With DFT (r2SCAN), we obtain for the lanthanum ruthenium germanide La$_{3}$Ru$_{2}$Ge$_{4}$ in C2/m, monoclinic an elastic stiffness C44 of 31.4 GPa, an elastic stiffness C55 of 42.6 GPa, an elastic stiffness C66 of 57.5 GPa, an elastic stiffness C15 of 12.8 GPa, an elastic stiffness C25 of 0.5 GPa and an elastic stiffness C35 of -12.9 GPa.